{"formula": "Mg2ZrPt3", "sg": "P4/mmm", "case": "on the lattice of Mg2TaPt3", "xc": "DFT (r2SCAN)", "resistivity ρ at 300 K [uOhm cm]": 9.6}
{"formula": "W2VSi2", "sg": "P4/mbm", "xc": "DFT-PBEsol", "resistivity ρ at 300 K [uOhm cm]": 82.4}
{"formula": "orthorhombic CuPd₂Al₄", "sg": "Cmmm", "xc": "DFT (r2SCAN)", "resistivity ρ at 300 K [uOhm cm]": 10.3}
{"formula": "trigonal In₂NAs", "sg": "P3m1", "case": "-1.5% biaxial strain in the (10-10) plane", "xc": "DFT-PBEsol", "resistivity ρ at 300 K [uOhm cm]": 70.0}
{"formula": "tetragonal Y₂Hf₂GeSi", "sg": "P4mm", "xc": "DFT-PBEsol", "resistivity ρ at 300 K [uOhm cm]": 57.4}
{"formula": "cubic MgRh₂In", "sg": "Fm-3m", "case": "on the lattice of MgNi2In", "xc": "DFT (r2SCAN)", "resistivity ρ at 300 K [uOhm cm]": 3.0}
{"formula": "tetragonal TiIr₂Au", "sg": "P4/mmm", "xc": "DFT (r2SCAN)", "resistivity ρ at 300 K [uOhm cm]": 22.8}
{"formula": "tetragonal SrAuCuSi₂", "sg": "I-4m2", "xc": "DFT-PBEsol", "resistivity ρ at 300 K [uOhm cm]": 12.7}
{"formula": "Ag2CuAl6", "sg": "P-3m1", "xc": "DFT (r2SCAN)", "resistivity ρ at 300 K [uOhm cm]": 6.6}
{"formula": "TiTa2Mo3", "sg": "Cmm2", "xc": "DFT-PBEsol", "resistivity ρ at 300 K [uOhm cm]": 23.7}
{"formula": "trigonal Ti₃MoC₂As₂", "sg": "P3m1", "xc": "DFT-PBEsol", "remark": "doubtful", "resistivity ρ at 300 K [uOhm cm]": 35.9}
{"formula": "tetragonal ZrTa₂Al₄", "sg": "I4/mmm", "xc": "DFT-PBEsol", "resistivity ρ at 300 K [uOhm cm]": 37.9}